With r2SCAN ΔSCF on r2SCAN+rVV10 geometries, we obtain for a surface In atom (bonded to 3 P, and to O of the adsorbate; 0.4 Å below the adsorbate-free surface's top heavy atom) beside intact adsorbed hexafluoroacetylacetone (enol) on clean (110) surface of InP (areal coverage of 0.68 per square nanometer) (remark: its lab check passed, but had no case like this) an In 3d5/2 binding energy shift relative to the substrate peak of -0.20 eV, an initial-state part of BE(In 3d5/2) − BE(substrate In 3d5/2) of -0.47 eV and a screening component of the substrate-referenced indium 3d5/2 binding-energy shift of 0.27 eV. Calculations on an In atom (bonded to 3 C, and to O of the surface) of intact adsorbed (3-dimethylaminopropyl)dimethylindium on amorphous InGaZnO4 with 6.9 OH per nm² (coverage 0.86 per nm²) with r2SCAN ΔSCF on r2SCAN+rVV10 geometries (remark: its lab check passed, but had no case like this; one small patch, and a learned potential made the glass; the surface is metastable, as it has a lower form; partly dissociated, with a bond stretched by over 18%; a bond of the surface opens) yield an In 3d5/2 binding energy shift relative to the substrate peak of -0.43 eV, an initial-state part of BE(In 3d5/2) − BE(substrate In 3d5/2) of -0.62 eV and a screening component of the substrate-referenced indium 3d5/2 binding-energy shift of 0.19 eV.